DFT results

Si7Sb [Amm2], middle impurity pair by r2SCAN meta-GGA -> minimum Sb–Sb separation 3.902 Å